A W atom (in C5O5W; bonded to 5 C, and to 3 Al of the surface) of the adsorbed product of the step W(CO)6 → W(CO)5* + CO* on clean Al(111) surface (adsorbed at a surface density of 0.91 × 10¹⁴ per cm²) was studied in r²SCAN+rVV10 (remark: the product may have lower forms), where its minimum bond distance r_min(W–C) equals 1.99 Å, its longest W–C bond equals 2.05 Å, its shortest W–Al bond length to the surface equals 3.01 Å, its d_max(W–Al_surf) equals 3.04 Å and its vertical offset Δz from the highest non-H atom of the pre-adsorption surface equals 2.7 Å.

A W atom (in C5O5W; bonded to 5 C, and to 2 Pd of the surface) of reacted W(CO)6 (split into C5O5W (on Pd) and CO (on Pd)) on clean Pd(111) surface (adsorbed at a surface density of 0.95 × 10¹⁴ per cm²) was studied in r²SCAN+rVV10 (remark: other products may be lower), where its minimum bond distance r_min(W–C) equals 2.03 Å, its longest W–C bond equals 2.11 Å, its shortest W–Pd bond length to the surface equals 2.58 Å, its d_max(W–Pd_surf) equals 2.61 Å and its vertical offset Δz from the highest non-H atom of the pre-adsorption surface equals 2.1 Å.